At the r2SCAN+rVV10 level, Pm-3m SrTiO3(100) on I-42d CuBSe2(101) shows a work of separation of 0.715 J/m², a minimum interfacial distance of 1.95 Å and an interface dipole of -0.552 eV.
At the r2SCAN+rVV10 level, Im-3m Mo(110) on P-3m1 Sb2Te(0001), fit 2 shows a work of separation of 1.79 J/m², a minimum interfacial distance of 2.68 Å and a V_CPD of 0.363 eV.
At the GGA-PBEsol level, CrGe2 (I4/mmm) shows a magnetic moment of 0.00 μB/atom.
According to r2SCAN+rVV10 with HSE06 band edges, P2/c ZnWO4(110) on Fm-3m Cs2SnCl6(110) has a valence-band edge of the film above that of the substrate of -0.0693 eV and a conduction-band edge of the film above that of the substrate of 0.359 eV.
At the r2SCAN+rVV10 with HSE06 band edges level, the P4/nmm TmOI (001)/I-42d CuGaS2 (110) heterojunction (remark: 4f levels left out) shows a valence-band edge of the film above that of the substrate of -0.622 eV and a conduction-band edge of the film above that of the substrate of 1.21 eV.
According to r2SCAN+rVV10 with HSE06 band edges, the Im-3m Nb (110)/Fm-3m Na2Se (111) interface, lattice match 2 (remark: this method failed a lab check: a barrier's change between two metals on one substrate) has an n-SBH of 0.627 eV and a p-SBH of 2.32 eV.
According to r²SCAN, Ba2CaO3 (P-3m1) has an enthalpy of formation of -2.82 eV per atom.
At the r2SCAN+rVV10 level, a P63/mmc NbSe2 (0001)/I-42d AgAlSe2 (103) stack, lattice match 2 shows a minimum interfacial distance of 2.38 Å and an interface dipole of -0.0969 eV.